DFT results

With r2SCAN, we obtain for AgCMnY2 (P4/mmm) a ratio of absorption cross-section to particle volume for a small sphere suspended in water at wavelengths of 400 to 700 nm of 20 μm²/μm³ and a ratio of absorption cross-section to particle volume for a small sphere suspended in water at wavelengths of 700 to 1350 nm of 9.0 μm²/μm³.
Calculations on P3Ta (Imm2) with r2SCAN yield a ratio of absorption cross-section to particle volume for a small sphere suspended in water at wavelengths of 400 to 700 nm of 6.0 μm²/μm³ and a ratio of absorption cross-section to particle volume for a small sphere suspended in water at wavelengths of 700 to 1350 nm of 3.7 μm²/μm³.
With r2SCAN, we obtain for NiPt (I4/mmm) a ratio of absorption cross-section to particle volume for a small sphere suspended in water at wavelengths of 400 to 700 nm of 14 μm²/μm³ and a ratio of absorption cross-section to particle volume for a small sphere suspended in water at wavelengths of 700 to 1350 nm of 2.8 μm²/μm³.
With r2SCAN, we obtain for Au4BiIn3Sr2 (P-4m2) a ratio of absorption cross-section to particle volume for a small sphere suspended in water at wavelengths of 400 to 700 nm of 25 μm²/μm³ and a ratio of absorption cross-section to particle volume for a small sphere suspended in water at wavelengths of 700 to 1350 nm of 4.7 μm²/μm³.
Calculations on AgAs3Ca2Pd4 (P-4m2) with r2SCAN yield a ratio of absorption cross-section to particle volume for a small sphere suspended in water at wavelengths of 400 to 700 nm of 25 μm²/μm³ and a ratio of absorption cross-section to particle volume for a small sphere suspended in water at wavelengths of 700 to 1350 nm of 8.1 μm²/μm³.
Calculations on Ca3Ni2Zn9 (Immm) with r2SCAN yield a ratio of absorption cross-section to particle volume for a small sphere suspended in water at wavelengths of 400 to 700 nm of 19 μm²/μm³ and a ratio of absorption cross-section to particle volume for a small sphere suspended in water at wavelengths of 700 to 1350 nm of 4.3 μm²/μm³.
Calculations on NiPt3Y4 (Pmm2) with r2SCAN yield a ratio of absorption cross-section to particle volume for a small sphere suspended in water at wavelengths of 400 to 700 nm of 19 μm²/μm³ and a ratio of absorption cross-section to particle volume for a small sphere suspended in water at wavelengths of 700 to 1350 nm of 6.3 μm²/μm³.
Calculations on Mg7Pd (R-3m) with r2SCAN yield a ratio of absorption cross-section to particle volume for a small sphere suspended in water at wavelengths of 400 to 700 nm of 9.1 μm²/μm³ and a ratio of absorption cross-section to particle volume for a small sphere suspended in water at wavelengths of 700 to 1350 nm of 2.3 μm²/μm³.
Calculations on GdPo (P-6m2) with r2SCAN+rVV10 yield a ratio of absorption cross-section to particle volume for a small sphere suspended in water at wavelengths of 400 to 700 nm of 10 μm²/μm³ and a ratio of absorption cross-section to particle volume for a small sphere suspended in water at wavelengths of 700 to 1350 nm of 3.9 μm²/μm³.
Calculations on AsNbV (Pnma) with r2SCAN yield a ratio of absorption cross-section to particle volume for a small sphere suspended in water at wavelengths of 400 to 700 nm of 13 μm²/μm³ and a ratio of absorption cross-section to particle volume for a small sphere suspended in water at wavelengths of 700 to 1350 nm of 4.5 μm²/μm³.
With r2SCAN, we obtain for HfNbFe2 (P4/mmm) a ratio of absorption cross-section to particle volume for a small sphere suspended in water at wavelengths of 400 to 700 nm of 11 μm²/μm³ and a ratio of absorption cross-section to particle volume for a small sphere suspended in water at wavelengths of 700 to 1350 nm of 4.4 μm²/μm³.
Calculations on La3Ni3Bi (P63/m) with r2SCAN yield a ratio of absorption cross-section to particle volume for a small sphere suspended in water at wavelengths of 400 to 700 nm of 15 μm²/μm³ and a ratio of absorption cross-section to particle volume for a small sphere suspended in water at wavelengths of 700 to 1350 nm of 5.2 μm²/μm³.
With r2SCAN+rVV10, we obtain for BGeSe4 (I4_1/a) a ratio of absorption cross-section to particle volume for a small sphere suspended in water at wavelengths of 400 to 700 nm of 5.5 μm²/μm³ and a ratio of absorption cross-section to particle volume for a small sphere suspended in water at wavelengths of 700 to 1350 nm of 15 μm²/μm³.
Calculations on AuGeU (P6_3/mmc) with r2SCAN yield a ratio of absorption cross-section to particle volume for a small sphere suspended in water at wavelengths of 400 to 700 nm of 16 μm²/μm³ and a ratio of absorption cross-section to particle volume for a small sphere suspended in water at wavelengths of 700 to 1350 nm of 4.7 μm²/μm³.
With r2SCAN, we obtain for Ga2Ru3Sc (P-3m1) a ratio of absorption cross-section to particle volume for a small sphere suspended in water at wavelengths of 400 to 700 nm of 13 μm²/μm³ and a ratio of absorption cross-section to particle volume for a small sphere suspended in water at wavelengths of 700 to 1350 nm of 7.9 μm²/μm³.
With r2SCAN, we obtain for EuNNi2Si2 (I4/mmm) a ratio of absorption cross-section to particle volume for a small sphere suspended in water at wavelengths of 400 to 700 nm of 25 μm²/μm³ and a ratio of absorption cross-section to particle volume for a small sphere suspended in water at wavelengths of 700 to 1350 nm of 8.4 μm²/μm³.